Calculated properties

B2GP-PLYP-D3(BJ)//ωB97X-D3(BJ) predicts that the gas-phase dissociative electron attachment e⁻ + iPr-amd → (CH3)2CHNC(CH3)NC(CH3)2 + H⁻ (parent molecule: the neutral radical of the N,N'-diisopropylacetamidinato ligand) (remark: not checked against measurements) has an E_th (thermochemical, 0 K) of 0.64 eV.
r2SCAN-D4//ωB97X-D3(BJ) predicts that the gas-phase dissociative ionization e⁻ + VOF2 → VF2 + O⁺ + 2 e⁻ (remark: not checked against measurements) has an E_th (thermochemical, 0 K) of 19.99 eV.
r2SCAN-D4//ωB97X-D3(BJ) predicts that the gas-phase dissociative electron attachment e⁻ + Mo(CO)2(CNMe) → Mo(CO)2 + CNMe⁻ (as loosely held pieces) (CNMe: methyl isocyanide) (remark: not checked against measurements; a ground state's spin is unsure) has an E_th (thermochemical, 0 K) of 2.79 eV.
ωB97M-V//ωB97X-D3(BJ) predicts that the gas-phase dissociative ionization e⁻ + WO2Me → W(O)Me⁺ + O + 2 e⁻ (remark: not checked against measurements) has an E_th (thermochemical, 0 K) of 14.88 eV.
B2GP-PLYP-D3(BJ)//ωB97X-D3(BJ) gives the dissociative attachment process e + PHBr → Br + PH⁻ in the gas phase (remark: not checked against measurements) an E_th (thermochemical, 0 K) of 1.77 eV.
r2SCAN-D4//ωB97X-D3(BJ) gives the gas-phase dissociative ionization e⁻ + FeOBr → FeBr⁺ + O + 2 e⁻ (remark: not checked against measurements) an E_th (thermochemical, 0 K) of 12.94 eV.
r2SCAN-D4//ωB97X-D3(BJ) predicts that the dissociative attachment process e + MoCl2I → Cl + MoClI⁻ in the gas phase (remark: not checked against measurements) has an E_th (thermochemical, 0 K) of 1.43 eV.
PBE0-D3(BJ)//ωB97X-D3(BJ) gives the process e⁻ + GeCl2(OH)2 → GeCl2(OH) + OH⁻ (dissociative attachment, gas phase) (remark: not checked against measurements) an E_th (thermochemical, 0 K) of 2.50 eV.
CCSD(T)//ωB97X-D3(BJ) gives the gas-phase dissociative ionization e⁻ + AsH2Ph → AsHPh + H⁺ + 2 e⁻ (remark: not checked against measurements) an E_th (thermochemical, 0 K) of 16.56 eV.
B2GP-PLYP-D3(BJ)//ωB97X-D3(BJ) predicts that F atom elimination upon electron attachment to isolated SiF2(NH3) yielding SiF(NH3)⁻ as fragments held weakly together (remark: not checked against measurements) has an E_th (thermochemical, 0 K) of 6.18 eV.
PBE0-D3(BJ)//ωB97X-D3(BJ) predicts that TiO(OH)⁻ formation through loss of neutral OH in DEA to gaseous TiO(OH)2 (remark: not checked against measurements; a ground state's spin is unsure) has an E_th (thermochemical, 0 K) of 3.97 eV.
ωB97M-V//ωB97X-D3(BJ) gives the gas-phase dissociative ionization e⁻ + Ge(dmamp)2 → Ge(dmamp) + dmamp⁺ (rearranged) + 2 e⁻ (dmamp: 1-dimethylamino-2-methyl-2-propoxo) (remark: not checked against measurements) an E_th (thermochemical, 0 K) of 8.84 eV.
PBE0-D3(BJ)//ωB97X-D3(BJ) gives the gas-phase dissociative ionization e⁻ + Ti(OMe)3 → Ti(OMe)2⁺ + OCH3 + 2 e⁻ (remark: not checked against measurements) an E_th (thermochemical, 0 K) of 10.82 eV.
PBE0-D3(BJ)//ωB97X-D3(BJ) predicts that dissociative ionization of gaseous HNO3 to NO2⁺ + OH + 2e⁻ by electron impact (parent molecule: nitric acid) has an E_th (thermochemical, 0 K) of 11.76 eV.
r2SCAN-D4//ωB97X-D3(BJ) gives the gas-phase dissociative ionization e⁻ + SiH(OEt)2 → SiH(OEt) + OEt⁺ (rearranged) + 2 e⁻ (remark: not checked against measurements) an E_th (thermochemical, 0 K) of 9.83 eV.
r2SCAN-D4//ωB97X-D3(BJ) gives the gas-phase dissociative ionization e⁻ + BMe2(OCH2CF3) → BMe(OCH2CF3)⁺ + CH3 + 2 e⁻ (remark: not checked against measurements) an E_th (thermochemical, 0 K) of 10.33 eV.